Calculated properties

When an Ir_Cd center in stannite SnCdCu₂Te₄ (1 in 4) is calculated with optB86b-vdW (remark: doubtful), the cell spin magnetic moment is 0.005 μB and the maximum local spin moment is 0.001 μB.
We ran PBEsol on a (101) slab of Ca-Zn-Ga compound Ca₅Zn₄Ga (P4/mmm) (7.1 Å film) and found that its E_surf is 0.94 J m⁻².
When the (010) surface of Pb3S2Se (P21/m) (8.4 Å film) is calculated with MS2, the electron affinity χ is 3.21 eV.
When a (100) slab of Ba-Mg-Bi compound Ba₂MgBi₂ (Cmc2₁) (7.5 Å film) is calculated with MS-PBEl, the ionization potential (IP) is 3.26 eV.